Calculated properties

Q: What does LDA give for NbTiN2 (P-6m2, #187)?
A: The calculated E_gap is 0.0 eV.

Task: estimate the HSE06@PBE result for double perovskite InNaRb2F6 (using the Cs2NaInF6 cell parameters).
Answer: calculated E_gap 7.5 eV

Q: What does PBEsol give for ZnHgTe2 (R3m, #160) (using the CdZnTe2 cell parameters)?
A: The calculated E_gap is 0.0 eV.

Q: What does LDA give for 1T-tin(IV) sulfide ((0001) biaxial strain, ε = +2%)?
A: The calculated E_gap is 0.8 eV.
In experiments on SnS2 (P-3m1), the band gap is 2.22 eV (single crystal, n-type, grown by chlorine vapor transport).